Simulation summary

| Compound | Space group | System | Method | Computed largest eigenvalue gap in the neighborhood of the Fermi level [eV] | Computed occupied-unoccupied gap [eV] |
|---|---|---|---|---|---|
| H2Cd2SO6 | C2/c | zinc on the cadmium site, 1 in 8 | HSE | 4.661 | 4.661 |